{"compound": "TlLi₂AsS₄", "space_group": "I4̄2m", "system": "(100) facet, film thickness 6.6 Å", "method": "HSE06", "calculated band gap [eV]": 3.0}
{"compound": "Ba2Zn2O2SeTe", "space_group": "P3m1", "method": "HSE06", "calculated band gap [eV]": 1.9}